free-standing (011) slab of nonpolar orthorhombic (Pbcn) ZrO2 with 8 cation layers, H2O adsorbed on both surfaces at 2 per 38 Å² each, indexed to lattice parameters 5.0, 5.6 and 5.2 Å
functional: LDA on r2SCAN+rVV10 geometries
remark: not checked against measurements
parent-crystal ΔE vs. bulk monoclinic (P21/c): 198.1 meV per cation

a free-standing (100) film of 8 cation layers cut from tetragonal (P42/nmc) Hf0.5Zr0.5O2, indexed on a 3.6 × 3.6 × 5.2 Å cell, Hf and Zr in alternate planes, 1×2 cell, bare
functional: r2SCAN+rVV10
remark: not checked against measurements
parent-crystal ΔE vs. bulk monoclinic (P21/c): 94.5 meV per cation

isolated slab with 4 metal-atom layers built from bulk Fm-3m HfO2 in the (111) orientation, uncovered surfaces, symmetry kept fixed
functional: r2SCAN on r2SCAN+rVV10 geometries
remark: not checked against measurements
parent-crystal ΔE vs. bulk monoclinic (P21/c): 233.2 meV per cation